## cubic BAs (F4̄3m), carbon–vacancy defect pair (C_As–Va_B), charge -1, C3v symmetry, local vibrational mode: the 2nd highest of 5, mostly of atoms other than the defect's C, 2-fold degenerate, in a phonon gap
PBEsol at r²SCAN's lattice results
remark: its lab check passed, but had no case like this; the ground state's spin is unsure; another spin is lower in r2SCAN
harmonic wavenumber (64-site cell, one k-point): 543 cm-1

## Pca2₁ Hf₀.₅Zr₀.₅O₂ with 12.5% La on cation sites, compensated by vacancies on 3.12% of O sites, (111) thin film, in-plane biaxial strain +2%, one Hf₁₄Zr₁₄La₄O₆₂ quasirandom supercell, homogeneous ferroelectric switching along the Pbcm path in which O²⁻ penetrates the cation planes
HSE06 on r²SCAN+rVV10 geometries results
remark: not checked against measurements; the polar phase is strongly distorted; includes an atom's hop to another site
switching barrier: 202.0 meV per formula unit

## superlattice of alternating (111) layers of rock-salt MgO and ZnO, alternating 2 and 2 cation layers, stress-free, space group R3̄m
r²SCAN+rVV10 results
remark: not checked against measurements
share of O in the valence band edge: 0.73
share of Zn in the valence band edge: 0.27
share of O in the conduction band edge: 0.46
share of Zn in the conduction band edge: 0.46
share of Mg in the conduction band edge: 0.09

## amorphous In-Zn oxide (In:Zn = 2:1), In atom (bonded to 6 O at 2.08 to 2.34 Å), defect-free, quenched sample 5
LAK on r²SCAN geometries results
remark: such values missed their lab check, which had only other elements; a learned potential made the glass
quadrupole coupling C_Q of ¹¹⁵In: 255 MHz

## gaseous SbCl2(OtBu), name: (tert-butoxo)dichloroantimony
ωB97X-D3(BJ) results
Sb-Cl distance (center to ligand): 2.342 Å
Sb-O distance: 1.907 Å
Cl-Sb-Cl angle: 96 degrees
smallest Cl-Sb-O angle: 101 degrees
largest Cl-Sb-O angle: 102 degrees

## MoCl₅(ads) on clean Ta(110), 0.81 intact molecules per nm²
rev-vdW-DF2 results
remark: at best metastable, as a reacted form is lower in r2SCAN+rVV10
shortest bond from adsorbate Mo to surface Ta: 2.64 Å

## rock salt AlN with B on 4.17% of the cation sites and Lu on 4.17% of the cation sites, stress-free, one quasi-random Al44B2Lu2N48 cell
DFT (PBEsol) results
remark: the same calculation in r2SCAN+rVV10 missed its lab check
energy relative to the wurtzite phase: 253.6 meV per formula unit

## α-cristobalite SiO2(101) with 4.9 single silanols per nm², band of the bend of CH bonded to two C and Ru (mixed with the C-C stretch of CH bonded to two C and Ru; the 3rd highest in wavenumber of 5 such; 2 modes per cell) at the reacting site before the step O-Ru(C5H5)* + H2O → O-Ru(OH)* + CpH (earlier: RuCp2 binds at O-H and loses Cp as CpH), 1.6 nm² cell
r²SCAN+rVV10 results
remark: such values missed their lab check in r2SCAN+rVV10
harmonic wavenumber (intensity-weighted mean): 1056 cm-1
harmonic wavenumber with D in place of H: 799 cm-1

## amorphous mixed oxide of indium, gallium and zinc in the atomic proportions 1:3:6, O atom (bonded to 2 Ga and 1 Zn; 3.03 Å from the defect) at an O vacancy (charge 0; the missing O was bonded to 2 Ga and 2 Zn; nearest metals Ga at 1.5 Å, Zn at 1.6 Å, Zn at 2.3 Å, Ga at 2.7 Å and Ga at 3.5 Å)
r2SCAN meta-GGA results
remark: such values missed their lab check; a learned potential made the glass
quadrupole coupling C_Q of ¹⁷O: 3.62 MHz
field-gradient asymmetry η: 0.75

## cubic Y₂O₃ (Ia3̄), nitrogen–vacancy defect pair (N_O–Va_Y), net charge -1, electron spin 1/2, host Y site with 6 bonds to O averaging 2.28 Å, symmetry close to C1
PBEsol on HSE06 geometries results
remark: this charge is never the stable one
net spin on all the N atoms: 0.67 electrons
net spin on all the O atoms: 0.30 electrons
net spin on all the Y atoms: 0.03 electrons

## diamond-cubic Ge, silicon–vacancy defect pair (Si_Ge–Va_Ge), overall spin moment 2 μB when the defect charge is -2, 1 μB when it is -3
HISS results
remark: the spin is unsure; the pair isn't bound at some charges; such values missed their lab check
relaxation energy (charge -2, from the geometry of charge -3): 0.10 eV
Huang Rhys factor (charge -2, from the geometry of charge -3): 8.6
effective phonon energy (charge -2, along the -2/-3 configuration coordinate): 12 meV
relaxation energy (charge -3, from the geometry of charge -2): 0.13 eV
Huang Rhys factor (charge -3, from the geometry of charge -2): 11
effective phonon energy (charge -3, along the -2/-3 configuration coordinate): 12 meV

## amorphous Ga2O3, O atom (bonded to 3 Ga; 3.85 Å from the defect) (the lower in coupling of 2 such) at an O vacancy (charge +2; the missing O was bonded to 3 Ga; nearest metals Ga at 1.7 Å, Ga at 2.1 Å, Ga at 2.8 Å, Ga at 3.1 Å and Ga at 3.6 Å)
r2SCAN meta-GGA results
remark: such values missed their lab check; a learned potential made the glass; includes a lasting rearrangement of the glass
quadrupole coupling C_Q of ¹⁷O: 5.36 MHz
field-gradient asymmetry η: 0.39

## amorphous InGaZnO4 of low density (5.24 g/cm³), O atom (bonded to 1 In, 1 Ga and 2 Zn; 3.76 Å from the defect) at an O vacancy holding one H (charge -1; as H on metal; the missing O was bonded to 1 In, 1 Ga and 1 Zn; nearest metals Ga at 1.5 Å, Zn at 1.7 Å, In at 2.3 Å, Zn at 3.0 Å and Zn at 3.3 Å)
HSE06 on r²SCAN geometries results
remark: such values missed their lab check; a learned potential made the glass; it may ionize in a larger cell; metals trap two of the electrons, and in HSE06 such forms are almost never as stable as charge +1
quadrupole coupling C_Q of ¹⁷O: -3.16 MHz

## a-InZnO (In:Zn = 1:5), Zn atom (with a share of the trapped electrons; neighbours O at 2.05, 2.08 and 2.34 Å; H at 2.16 Å; nearest metal Zn at 2.52 Å; 1.7 Å from the defect) at an O vacancy holding one H (charge -1; as H on metal; the missing O was bonded to 1 In and 3 Zn; nearest metals Zn at 1.7 Å, Zn at 1.9 Å, In at 2.1 Å, Zn at 2.6 Å and Zn at 2.9 Å)
HSE06 ΔSCF on r²SCAN geometries results
remark: not checked against measurements; a learned potential made the glass; it may ionize in a larger cell; metals trap two of the electrons, and in HSE06 such forms are almost never as stable as charge +1; without the cell's charged background, about 0.2 eV higher per unit of positive charge
core-level Zn 2p binding-energy shift (relative to its element's mean in the defect-free film): -0.32 eV

## clean InN(0001)-2×2 with In adatoms, reaction Zn(C2H5)2(g) → ZnC2H5* + C2H5* (dissociative adsorption; ZnC2H5 goes to the In rest atom and C2H5 to the In adatom) at an adatom and the nearest rest atom (bare In and bare In), 1.30 nm² cell
r²SCAN+rVV10 results
remark: an electron probably moves on adsorption; its electronic state is in doubt; the surface has already gained unpaired spins
zero-point correction to the adsorption energy before reaction: -0.04 eV

## C (Fd-3m), Be on C's site next to interstitial H, charge 0, spin 1/2, about Cs symmetry, nucleus: C with 1 H at 1.10 Å, 3 C at 1.52 to 1.54 Å and 1 Be at 1.87 Å, 2.75 Å from the atom with the most spin
HSE06 hybrid DFT results
remark: probably depends on the cell's size
isotropic ¹³C hyperfine coupling a: 6.26 MHz
axial ¹³C hyperfine coupling b (A∥ = a + 2b): 6.46 MHz
net spin on the atom (in its Voronoi cell): 0.038 electrons
net s spin on the atom (in its PAW sphere): 0.002 electrons
net p spin on the atom (in its PAW sphere): 0.032 electrons

## AlOs (Pm3̄m), free-standing [100] nanowire (d = 0.48 nm), Al₂Os₂ per period, 4 atoms in total
PBEsol on rescaled r²SCAN geometries results
density of states at the Fermi level: 1.42 states/(eV atom)

## CpRu(CO)2(C2H5)(ads) → CpRu(CO)2(C2H4)(ads) + H(ads) on Ru(101̄5) at a CO precoverage of 8.9 nm⁻², lateral cell area: 1.69 nm²
harmonic transition-state theory on RPBE//rev-vdW-DF2 results
remark: may be too fast, as any rise to the separated fragments isn't counted; the reactant is unbound in this method, so this means little
log10 of the forward rate constant in s⁻¹ (200 °C): -0.3
log10 of the forward rate constant in s⁻¹ (300 °C): 2.0
log10 of the forward rate constant in s⁻¹ (400 °C): 3.6

## reaction Rh(cod)(Cp)* → Rh(Cp)* + cod* on Rh(100), cod: 1,5-cyclooctadiene
optB88-vdW//rev-vdW-DF2 results
remark: this method puts whole depositions too far uphill
reaction energy (each species adsorbed separately): -1.74 eV

## bare Mo(110), Ni atom (bonded to 3 C, and to 4 Mo of the surface) of intact adsorbed NiCp2, coverage 0.89 per nm²
r²SCAN on r²SCAN+rVV10 geometries results
remark: partly dissociated, with a bond stretched by over 18%; at best metastable, as a reacted form is lower
Bader charge of Ni (ground state): -0.02 e
Bader charge of Ni (with the core hole, counting its charge): 0.16 e
adsorbate's gain of Bader electrons with the core hole (which overstates the charge transfer): 0.83

## TiN(111), with a full layer of NH in the places of the next N, N atom (in C4H12NSi; bonded to 2 C and Si) of the adsorbed product of the step N-H* + SiH2(NEt2)2 → N-SiH2(NEt2)* + HNEt2, coverage 1.08 per nm²
PBEsol ΔSCF on r²SCAN+rVV10 geometries results
remark: its lab check passed, but had no case like this; an idealized termination; the product may have lower forms; the hole is probably overscreened in this small cell
core-level N 1s binding energy (from the Fermi level, calibrated to one measured line): 399.41 eV
core-level N 1s binding-energy shift (relative to the substrate's own line): 1.98 eV

## wurtzite-type AlN with indium substituted on 16.7% and lanthanum on 16.7% of the cation sites, zero stress, one Al₃₂In₈La₈N₄₈ special quasirandom structure (SQS)
r²SCAN+rVV10 results
effective coordination number of Al: 3.9
mean bond length of Al: 1.920 Å
effective coordination number of In: 4.0
mean bond length of In: 2.151 Å
effective coordination number of La: 4.1
mean bond length of La: 2.356 Å

## SnF₄(001) surface, reaction Sn* + 4 F* + 2 C2H6(g) → Sn vacancy + SnF2(C2H5)2(g) + 2 HF(g) at a top Sn atom (originally bonded to 6 F), A = 1.65 nm² per surface cell
HSE06-D3(BJ)//r²SCAN+rVV10 results
remark: r2SCAN+rVV10 missed its lab check on which materials etch
overall reaction energy per atom removed: 4.86 eV

## a Ge dangling bond (backed by two Si and one Ge) near the interface of SiO2 on relaxed Si0.5Ge0.5(001), 1.4 Å into the Si0.5Ge0.5 from interface 1, total charge +1, reaction: Ge-H → bare Ge + H in a nearby bond
r2SCAN meta-GGA results
remark: one path at one site in one model; only H's modes are counted; the same calculation in HSE06 missed its lab check
zero-point correction to the forward barrier (with hydrogen): -0.070 eV
zero-point correction to the forward barrier (with deuterium): -0.050 eV
zero-point correction to the reverse barrier (with hydrogen): -0.055 eV
zero-point correction to the reverse barrier (with deuterium): -0.039 eV
zero-point correction to the reaction energy (with hydrogen): -0.015 eV
zero-point correction to the reaction energy (with deuterium): -0.011 eV

## monoclinic HfO₂ (P2₁/c), rhodium interstitial, charge 0, spin 1/2, about C1 symmetry, nucleus: Rh with 5 O at 2.11 to 2.44 Å and 2 Hf at 2.46 to 2.52 Å, part of the defect and with the most spin
PBEsol on HSE06 geometries results
remark: transition-metal guests' couplings missed their lab check; this charge is never the stable one; the orbital term is left out, and may be large
isotropic ¹⁰³Rh hyperfine coupling a: 61.4 MHz
axial ¹⁰³Rh hyperfine coupling b (A∥ = a + 2b): 22.9 MHz

## Mo(N(CH3)2)4 adsorbed on Si-terminated tetragonal MoSi2(112) precovered with 4.8 H per nm², lateral cell area: 1.65 nm²
rev-vdW-DF2 results
remark: this method missed its lab check on clean surfaces
adsorption energy (negative if bound): -3.20 eV

## zinc-blende GaAs, tungsten-on-gallium substitution, neutral charge state, 1 unpaired electron, defect concentration 1 × 10²⁰ cm⁻³
r²SCAN + T-matrix and Boltzmann transport results
remark: this method missed its lab check; leaves out scattering by the defect's spin or reorientation; rough, as the forces aren't linear in the displacement; the force constants are rough; sensitive to a small gap between the defect's levels
reduction of the lattice thermal conductivity at 300 K: 40 %
added thermal resistivity at 300 K: 16 m K/kW

## fluorinated monoclinic HfO₂(1̄11) surface at a F coverage of 18.3 nm⁻², reaction Hf(OCH3)* + 3 F* → Hf vacancy + HfF3(OCH3)(g) at a top Hf atom (originally bonded to 6 F; already out on the surface, 6.3 Å from its lattice site), restructured surface, 1.31 nm² supercell
RPBE//r²SCAN+rVV10 results
remark: not checked against measurements; includes a rearrangement of the surface; the surface has many rebuilt forms, and lower ones may exist; the surface is metastable, as it has a lower form
desorption energy of the etch product: -0.12 eV

## a-InGaO (In:Ga = 2:1), O atom (neighbours In at 2.09 Å (which has 6 O), In at 2.19 Å (6 O), In at 2.20 Å (6 O), In at 2.30 Å (5 O); 2.88 Å from the defect) at an O vacancy (charge +2; the missing O was bonded to 4 In; nearest metals In at 1.8 Å, In at 2.3 Å, In at 2.5 Å, In at 2.8 Å and Ga at 3.5 Å)
r2SCAN meta-GGA results
remark: such values missed their lab check; a learned potential made the glass; includes a lasting rearrangement of the glass
quadrupole coupling C_Q of ¹⁷O: -2.39 MHz
field-gradient asymmetry η: 0.73

## 2H-MoTe₂, cobalt-on-molybdenum substitution
HSE06 hybrid DFT results
remark: this charge state isn't settled
distance from the Co atom to its nearest neighbour, Te (charge +1): 2.60 Å
displacement of the Co atom from the lattice site (charge +1): 0.16 Å
distance from the Co atom to its nearest neighbour, Te (charge 0): 2.60 Å
displacement of the Co atom from the lattice site (charge 0): 0.06 Å
distance from the Co atom to its nearest neighbour, Te (charge -1): 2.61 Å
displacement of the Co atom from the lattice site (charge -1): 0.04 Å

## polar orthorhombic (Pca21) ZrO2 with Ti on 12.5% of the cation sites, (111) film at 0% biaxial strain, one quasi-random Zr28Ti4O64 cell, uniform polarization reversal with oxygen crossing the cation planes, through Pbcm
r²SCAN+rVV10 results
mean travel of the anions relative to the cations: 0.728 Å
effective charge of an anion over its travel: -2.02 e

## Al_Zn-doped MgZnO₂ (Pmc21) at 12.5% site fraction, 2.6×10²¹ Al/cm³, long-range-ordered alloy, regularly spaced neutral dopants, constrained to the pristine r2SCAN cell, no SO coupling
r2SCAN meta-GGA results
remark: the same calculation in HSE06 missed its lab check
calculated change in the band gap (undoped host with as many electrons in jellium): -0.062 eV
rise of the absorption edge (undoped host with as many electrons in jellium): 1.539 eV
optical effective mass (undoped host with as many electrons in jellium): 0.599 m_e
unscreened plasma energy (undoped host with as many electrons in jellium): 2.47 eV